Formula, Case, Functional, Remark, ΔE to the separated products [eV], Energy to desorb the gaseous product [eV], Desorption energy of the gas-phase product from its most stable adsorbed configuration found [eV]
Mo(110) with 3.6 F per nm² on its terrace, "etch step *MoO2 + *F → MoO2F(g) (the Mo is an adatom, and takes F from the terrace), 1.12 nm² cell", r²SCAN+rVV10, not checked against measurements; the open-shell product is less sure, 5.67, 4.84, 5.51